Simulation summary

defect complex V_O + 2 H near the heterointerface of an amorphous La2O3 film on amorphous SiO2, within non-crystalline La2O3, 0.5 Å from interface no. 1 | r²SCAN (remark: one site in one model; a nearby site is lower; a lower state of another sort isn't counted; includes a wider rearrangement of the stack; a lower structure may be missing; binding against interstitial H probably comes from the glass's unlike sites, not an attraction; not checked against measurements) | dissociation energy into 2 separate interstitial H atoms 3.5 Å into amorphous SiO2 (positive if bound), Fermi level at midgap in amorphous La2O3: 1.39 eV
reaction EtCpH* → (EtCp)* + H* on Al/Ru-terminated RuAl(110), EtCpH: 1-ethylcyclopentadiene | harmonic transition-state theory on r2SCAN+rVV10//rev-vdW-DF2 (remark: the same calculation in rev-vdW-DF2 missed its lab check on barriers; the slab's lower magnetic state isn't used) | log₁₀ of the forward rate constant kf (s⁻¹) at 200 °C: 11.1 | log₁₀ of the forward rate constant kf (s⁻¹) at 300 °C: 11.4 | log₁₀ of the forward rate constant kf (s⁻¹) at 400 °C: 11.6 | log10(k_rev/s⁻¹) at 300 °C, per site at unit coverages: 5.0 | common logarithm of the reaction probability per molecule striking the surface from the gas at 300 °C: 0.0
OH-covered am-Al2O3 in a rearranged geometry, with 3.6 × 10¹⁴ OH/cm² replaced by Cl, removal of one surface atom as AlCl3(g), surface unit cell of 1.11 nm² | r2SCAN+rVV10 (remark: not checked against measurements; a rebuilt layer, which a real surface needn't reach; an upper bound; one patch of a glass that a learned potential made) | E_rem, lowest value among the sites found, any ligands sourced from the surface: 6.12 eV
6L MoS2 (AbA/BcB/CaC/AbA/BcB/AbA), bottom-up stacking notation, uppercase anions | optB86b-vdW (remark: not checked against measurements; this method probably binds layers somewhat too strongly) | binding energy per pair of adjacent layers: 25.24 meV/Å²
SiF3CH3* → CH3* + SiF3* on the Si-terminated ZrSi2(021) surface (c < a < b) | RPBE//rev-vdW-DF2 | saddle-point energy with respect to the gaseous reactant: 1.93 eV
amorphous Ga2O3, Ga atom (neighbours O at 1.86, 1.87 and 1.88 Å; H at 1.62 Å; nearest metal Ga at 3.03 Å; 1.62 Å from the defect) at an O vacancy holding two H (charge +2; as one H on metal and a hydroxyl; the missing O was bonded to 3 Ga; nearest metals Ga at 1.7 Å, Ga at 2.1 Å, Ga at 2.9 Å, Ga at 3.3 Å and Ga at 3.4 Å) | LAK on r2SCAN geometries (remark: such values missed their lab check; a learned potential made the glass) | gallium-71 quadrupolar coupling C_Q: 10.7 MHz | asymmetry parameter η of the electric field gradient tensor: 0.81
gas-phase ligand exchange SiH(CH3)3 + Si(CH3)3(N(CH3)2) → SiH(CH3)2(N(CH3)2) + Si(CH3)4 | ωB97M-V//ωB97X-D3(BJ) (remark: not checked against measurements) | reaction enthalpy ΔHr (298 K): 1.0 kJ/mol | molar Gibbs energy change on reaction at 100 °C and a pressure of 1 bar: 3.2 kJ/mol | molar Gibbs energy change on reaction at 200 °C and a pressure of 1 bar: 3.8 kJ/mol | molar Gibbs energy change on reaction at 300 °C and a pressure of 1 bar: 4.4 kJ/mol | molar Gibbs energy change on reaction at 400 °C and a pressure of 1 bar: 5.0 kJ/mol
pristine W(110), surface W atom (bonded to H and 10 W; level with the adsorbate-free surface's top heavy atom; one of 2 alike) beside reacted HI (split into I (on W) and H (on W)), areal coverage of 0.88 per square nanometer | RPBE ΔSCF on r2SCAN+rVV10 geometries (remark: its lab check passed, but had no case like this; other products may be lower) | W 4f7/2 binding energy (referenced to the Fermi level, calibrated to one measured line): 31.20 eV | W 4f7/2 chemical shift referenced to the substrate's own W 4f7/2 line: -0.19 eV
HfN (Fm-3m, #225), molybdenum atoms randomly occupying hafnium lattice sites, 24% of Hf sites, equivalent to 12.0 per 100 total lattice sites | r2SCAN on PBEsol geometries | g(EF), electronic density of states per atom at the Fermi level: 0.21 states/(eV atom)
TiSi (Pnma, #62), Ir diffusion by exchange with a vacancy, on the Ti site, paired with a V_Ti, axes b < c < a | RPBE on r2SCAN geometries (remark: not checked against measurements) | binding energy of the solute–vacancy pair (positive values mean binding): 0.51 eV
the aqueous cleavage of the Si-O bond of Si(CH3)2(OH)-OSi(OH)3 (a cluster model of a low-k organosilicate) by OH⁻ with N(CH3)4⁺, 3 further explicit waters, etchant at 1 mol/L, its parts already together, associative path | ωB97M-V/SMD//B3LYP-D4 (remark: this method missed its lab check; the change with temperature is unreliable) | free energy of activation ΔG_act (80 °C, max. rise from reactants or any prior minimum): 84.2 kJ/mol | decadic logarithm of the Eyring–Polanyi rate per bond in s⁻¹ at 80 °C with the pre-formed etchant complex at 1 mol dm⁻³: 0.4
silicon–oxygen bond rupture by F⁻ in water for the SiF3–OHf(OH)3 cluster representing hafnium silicate, 3 additional explicit water molecules, 1 M etchant, associative mechanism | LC-ωPBE-D3(BJ)/SMD//B3LYP-D4 (remark: this method missed its lab check; includes the metal's uptake of water; the metal may hold too few waters; forms with a further bridge, which can be much lower, were left out) | ΔG(INT3, adduct) vs. separated reactants at 25 °C: -57.9 kJ/mol | relative Gibbs energy of TS4 (Si-O bond breaking, 25 °C, separated reactants set to zero): -16.4 kJ/mol | relative Gibbs energy of the post-reaction complex (25 °C, separated reactants as zero): -37.7 kJ/mol
CoSi2 (Fm-3m, #225), Ga diffusion by exchange with a vacancy, Si-site substitutional–vacancy pair, vacancy also on the Si site | RPBE on r2SCAN geometries (remark: not checked against measurements; a structure wasn't relaxed in its final electronic state) | binding energy of the solute–vacancy pair (positive values mean binding): 0.10 eV
amorphous InGaZnO4, O atom (bonded to 2 In and 2 Zn; 2.99 Å from the defect) at an O vacancy with one H 4.1 Å away (charge -1; as H on metal; the missing O was bonded to 2 Ga and 1 Zn; the metals nearest to the vacant site are In at 2.0 Å, In at 2.1 Å, In at 2.4 Å, Ga at 2.8 Å and Ga at 3.5 Å) | r²SCAN (remark: such values missed their lab check; a learned potential made the glass; it may ionize in a larger cell; metals trap two of the electrons, and in HSE06 such forms are almost never as stable as charge +1) | C_Q (e²qQ/h) of ¹⁷O: -3.63 MHz | asymmetry parameter η of the electric field gradient tensor: 0.34
loss of one F atom from adsorbed CF3CO to the Rh(100) surface, leaving CF2CO* and F* | harmonic transition-state theory on rev-vdW-DF2 (remark: this method missed its lab check on barriers) | log₁₀ of the forward rate constant kf (s⁻¹) at 200 °C: 1.3 | log₁₀ of the forward rate constant kf (s⁻¹) at 300 °C: 3.3 | log₁₀ of the forward rate constant kf (s⁻¹) at 400 °C: 4.8 | log10(k_rev/s⁻¹) at 300 °C, per site at unit coverages: 2.8
a-In–Ga–Zn–O with cation ratio In:Ga:Zn = 2:3:1, In atom (bonded to 6 O at 2.07 to 2.27 Å), non-defective cell, melt-quench realization 3 | r2SCAN with semicore states (remark: such values missed their lab check, which had only other elements; a learned potential made the glass) | ¹¹⁵In nuclear quadrupole coupling constant (C_Q): 75 MHz